| crystal | system | functional | remark | result |
|---|---|---|---|---|
| free-standing (101) slab of polar orthorhombic (Pca21) ZrO$_2$ with 8 cation layers | polar direction c, 37 Å² surface cell with 1 H⁺ attached to the negative face and 1 OH⁻ to the positive face | LDA on r2SCAN+rVV10 geometries | not checked against measurements; the bare film is only metastable | total-energy change per pair of compensating surface charges, relative to the bare film, with H$_2$O consumed (negative if favored) -3.314 eV |
| a free-standing (010) film of 6 cation layers cut from polar orthorhombic (Pca21) Hf0.5Zr0.5O2 | polar axis c, Hf and Zr in alternate planes, with 1 × (O replaced by 2 Cl) on each face per 27 Å² cell | r2SCAN on r2SCAN+rVV10 geometries | not checked against measurements; the bare film is only metastable | ΔE$_{rxn}$ per O exchanged for 2 Cl (clean-slab reference, HCl consumed, H$_2$O formed, negative if favored) -1.440 eV |